Simulation summary

Calculations on Y3PdCu2 (space group P4/mmm) with HSE yield a K_0 of 75 GPa.

With PBE0, we obtain for Lu2Al2GaN5 (space group R-3m) a K_0 of 222 GPa.

Calculations on Al2TeSe4 (space group I4/m) with SOGGA yield a K_0 of 28 GPa.

With GGA-PBEsol, we obtain for Au2ZnSnS3Se (space group P1) a K_0 of 40 GPa.